Computed values

La₂BeSb₄ (P4̄m2, No. 115) / r2SCAN+rVV10 / states at the Fermi level 0.33 per eV per atom
BaSrZn₂Bi₄ (I4mm, No. 107) / r2SCAN+rVV10 / states at the Fermi level 0.15 per eV per atom
Tl₂BaIrO₆ (Pmn2₁, No. 31) / r²SCAN / states at the Fermi level 0.20 per eV per atom
SrCaGa₂ (Cmcm, No. 63) / r²SCAN / states at the Fermi level 0.92 per eV per atom